Computed values

## the reaction Ru(CH3)Cp(CO)2* → Ru(cyclo[CCHCHCHCH])(CH3)(CO)2* + H* on Ru(0001) precovered with 10.1 O per nm², 1.59 nm² cell
harmonic transition-state theory on r2SCAN+rVV10//rev-vdW-DF2 results
remark: the same calculation in rev-vdW-DF2 missed its lab check on clean surfaces' barriers; may be too fast, as any rise to the separated fragments isn't counted
log10 of the forward rate constant in s⁻¹ (200 °C): -1.0
log10 of the forward rate constant in s⁻¹ (300 °C): 1.9
log10 of the forward rate constant in s⁻¹ (400 °C): 3.9

## the reaction RhCp(CO)2* → Rh(cyclo[CCHCHCHCH])(CO)2* + H* on Rh(211) precovered with 7.9 NH per nm², 1.78 nm² cell
harmonic transition-state theory on rev-vdW-DF2 results
remark: this method missed its lab check on clean surfaces' barriers; an adsorbate's ring lies on the surface, and has nearly left its metal; the barrier may be too low, as DFT didn't follow the whole path; DFT didn't follow the whole path; the saddle is mainly another motion than the bond's breaking; may be too fast, as any rise to the separated fragments isn't counted
log10 of the forward rate constant in s⁻¹ (200 °C): 3.2
log10 of the forward rate constant in s⁻¹ (300 °C): 4.8
log10 of the forward rate constant in s⁻¹ (400 °C): 6.0

## the reaction Ir(EtCp)(cod)* → Ir(EtCp)* + cod* on Ir(111) precovered with 3.7 CO per nm², 1.61 nm² cell, cod: 1,5-cyclooctadiene
harmonic transition-state theory on RPBE//rev-vdW-DF2 results
remark: the barrier may be too high, as the path starts above the reactants' lowest state; a lower path, on which other bonds change too, may exist; DFT didn't follow the whole path; may be too fast, as any rise to the separated fragments isn't counted; the reactant is unbound in this method, so this means little
log10 of the forward rate constant in s⁻¹ (200 °C): -12.3
log10 of the forward rate constant in s⁻¹ (300 °C): -7.8
log10 of the forward rate constant in s⁻¹ (400 °C): -4.6

## N₂H₄* → 2 NH₂* on CO-precovered Mo(110) (12.5 CO/nm²), 1.12 nm² of surface per periodic cell
harmonic transition-state theory on rev-vdW-DF2 results
remark: this method missed its lab check on clean surfaces' barriers
log10 of the forward rate constant in s⁻¹ (200 °C): 0.6
log10 of the forward rate constant in s⁻¹ (300 °C): 2.8
log10 of the forward rate constant in s⁻¹ (400 °C): 4.4
log10 of the backward rate constant in s⁻¹ (300 °C, per site at unit coverages): -10.7